Calculated properties

C (Fd-3m, #227), Ag<sub>C</sub> defect, charge +2, spin 1/2, about C3v symmetry, nucleus: C with 3 C at 1.49 Å and 1 Ag at 1.89 Å, with the most spin | DD-PBE0 on HSE06 geometries | ¹³C isotropic hyperfine parameter a<sub>iso</sub> 65.0 MHz | dipolar ¹³C hyperfine coupling constant T (A∥ = a<sub>iso</sub> + 2T) 57.7 MHz | N↑ − N↓ in the atom's Voronoi cell 0.457 electrons
4H-SiC (P6<sub>3</sub>mc, #186), Nb<sub>Si</sub> defect, 4H polytype, charge 0, spin 1/2, on the quasi-cubic site of Si, about C1 symmetry, nucleus: C with 3 Si at 1.86 to 1.87 Å and 1 Nb at 2.12 Å, 2.12 Å from the atom with the most spin | HSE06 (remark: not fully relaxed) | ¹³C isotropic hyperfine parameter a<sub>iso</sub> -14.7 MHz | dipolar ¹³C hyperfine coupling constant T (A∥ = a<sub>iso</sub> + 2T) 1.23 MHz | N↑ − N↓ in the atom's Voronoi cell 0.028 electrons | net s-electron spin within the atom's projector augmented-wave sphere -0.002 electrons | integrated p spin density inside the atomic PAW sphere -0.006 electrons